Computed values

At the WC level, CoRhAs2P2 in Pc (remark: doubtful: it includes the strain energy of another functional's geometry) shows an energy of mixing ΔE$_{mix}$ (reference states: RhAsP and CoAsP, both in space group P21/c) of 23.17 meV atom⁻¹.